DFT results

Zn2SnSiP4 (I-4), (110) surface / band alignment (HSE06, as a correction to r²SCAN+rVV10) / band-edge margin for hydrogen production at pH 7 with the HSE06 hybrid functional 0.18 eV / E(O₂/H₂O) − E<sub>V</sub> (HSE06, pH 7) 0.52 eV / limiting overpotential available for splitting neutral water on the most stable crystal face at the HSE06 level 0.18 eV
ScCl3 (R-3), (0001) surface / band alignment (HSE06, as a correction to r²SCAN+rVV10) / band-edge margin for hydrogen production at pH 7 with the HSE06 hybrid functional 0.28 eV / E(O₂/H₂O) − E<sub>V</sub> (HSE06, pH 7) 3.65 eV / limiting overpotential available for splitting neutral water on the most stable crystal face at the HSE06 level 0.28 eV
hexagonal GaTe(0001) surface / band alignment (HSE06, as a correction to r²SCAN+rVV10) / band-edge margin for hydrogen production at pH 7 with the HSE06 hybrid functional 0.01 eV / E(O₂/H₂O) − E<sub>V</sub> (HSE06, pH 7) -0.66 eV / limiting overpotential available for splitting neutral water on the most stable crystal face at the HSE06 level -0.66 eV
monoclinic Cu<sub>2</sub>SiTe<sub>3</sub>(010) surface (Cc) / band alignment (HSE06, as a correction to r²SCAN+rVV10) (remark: a learned potential puts a cut that couldn't be used 0.06 J/m² lower) / band-edge margin for hydrogen production at pH 7 with the HSE06 hybrid functional -0.02 eV / E(O₂/H₂O) − E<sub>V</sub> (HSE06, pH 7) -0.34 eV / limiting overpotential available for splitting neutral water on the most stable crystal face at the HSE06 level -0.34 eV
orthorhombic BiCdSe<sub>2</sub>Br(101) surface (Pnma) / band alignment (HSE06, as a correction to r²SCAN+rVV10) / band-edge margin for hydrogen production at pH 7 with the HSE06 hybrid functional -0.26 eV / E(O₂/H₂O) − E<sub>V</sub> (HSE06, pH 7) 1.23 eV / limiting overpotential available for splitting neutral water on the most stable crystal face at the HSE06 level -0.26 eV